DFT results

Formula  Space group  Case  Method  Remark  Result
Ca$_2$Rh$_3$Zn  R$\bar{3}$m  -  SCAN  -  calculated band gap E$_g$ 0.00 eV
VP2S6  R3  -  SOGGA11  -  D(E) averaged from about 0.2 eV below to about 0.2 eV above E$_F$ 0.628 states/eV per atom; near-E$_F$ spin polarization 100 %; maximum atom-resolved spin moment 1.044 Bohr magnetons
Al$_3$La$_2$Zn$_5$  P$\bar{4}$m2  -  PET-OMat-S (machine-learned potential)  -  Hill-averaged shear modulus G$_H$ 35.75 GPa; Hill-averaged Young's modulus 91.43 GPa; elastic tensor component C$_{11}$ 115.4 GPa; elastic tensor component C$_{12}$ 34.08 GPa; elastic tensor component C$_{13}$ 55.60 GPa; elastic tensor component C$_{33}$ 98.48 GPa
SiH$_3$BrClF  Pnma  -  HISS  -  conduction-band effective mass 2.75 m_e
S$_5$TeTiW$_2$  Cm  -  rev-vdW-DF2  -  atomic volume 19.7 Å³ per atom
Cs2HgSnS4  C2  -  LDA  doubtful: it includes the strain energy of another functional's geometry  formation enthalpy -0.84 eV/atom
C$_{18}$H$_{10}$Te$_2$  P2$_1$/c  -  rVV10  -  direction-averaged hole mass m$_h$ (harmonic mean) 2.519 m_e; Hill-averaged shear modulus G$_H$ 5.06 GPa; Hill-averaged Young's modulus 13.48 GPa; Poisson's ratio from the Hill-averaged bulk and shear moduli 0.331
CuInO$_6$Sn$_2$  R3  -2% uniaxial deformation along [11$\bar{2}$0]  MACE-MPA-0 (machine-learned potential)  -  atomic volume 12.7 Å³ per atom
strontium orthostannate  P4$_2$/ncm  +0.5% uniaxial deformation along [001]  HSE06  -  strong optical absorption onset E$_{onset}$ at 10 μm⁻¹ 5.658 eV; 589 nm reflectivity 8.677 %; real refractive index (589 nm) 1.835; imaginary part of the refractive index at 589 nm 0.000; real refractive index (193 nm) 2.179; imaginary part of the refractive index at 193 nm 0.230
AgCu$_5$Ru$_2$  P3m1  +1.5% uniaxial deformation along [0001]  PET-OMat-S (machine-learned potential)  -  atomic volume 13.3 Å³ per atom
CuFe$_2$Ni$_3$  P4/mmm  biaxially strained by +1.5% in the (110) plane  r2SCAN  -  net magnetic moment μ 1.23 μ_B/atom
Mg2SnSiN4  Aem2  -  AK13  -  conduction-band effective mass 0.35 m_e